K2CaHgCl6 in R3; r2SCAN+rVV10; mean Bader charge (K) 0.88 e; mean Bader charge (Ca) 1.59 e; mean Bader charge (Hg) 0.99 e; mean Bader charge (Cl) -0.72 e
rhombohedral La2Pd6Ga in No. 166; r²SCAN; mean Bader charge (La) 1.59 e; mean Bader charge (Pd) -0.59 e; mean Bader charge (Ga) 0.38 e